AlTa2C MAX phase(10-10) (8.0-Å-thick slab) was studied in HSE06, where its computed bandgap energy equals 0.0 eV. As measured, bulk AlTa2C (211 MAX phase, P63/mmc) has a band gap of 0 eV (a metal, no gap).
ordered Hf0.5Zr0.25Ti0.25O2 (space group Imm2, No. 44) was studied in PBEsol, where its average nearest-neighbor distance around Zr (CN = 6) equals 2.088 angstrom.
Within r2SCAN, a (100) film of VPd2 (about 12 Å thick, with Cu for the outermost Pd) is found to have a work function φ of 4.5 eV.
An atomically thin sheet of cobalt(III) chloride (space group R-3, No. 148) (layer count 3) was studied in HSE12s, where its computed smallest direct gap equals 3.755 eV.
Within HSE06, a neutral Nb vacancy in Ti4NbC3N2 (space group R-3m) (40-atom cell) is found to have a N(E) within ~0.4 eV of EF of 0.185 states/eV per atom.
Within r2SCAN+D3(BJ), Se incorporated on the Br sublattice (site 3 of 3) in Sc2H2ClBr3 (space group P3m1, No. 156) (1/12 substitution) is found to have an a of 3.562 angstrom, a unit cell dimension c of 13.49 angstrom, a doped-site bond distance d_avg, averaged over the 6 nearest neighbours of 2.677 angstrom and a ΔV_atom/V_atom of -0.436 %.
Mg5Sb(100) (space group Cmmm, No. 65) (4.4-Å-thick slab) was studied in HSE06, where its computed bandgap energy equals 0.0 eV.
Within EAM (force field), Cu3NiCo3 (space group R3m, No. 160) is found to have a mean atomic volume of 11 Å3/atom.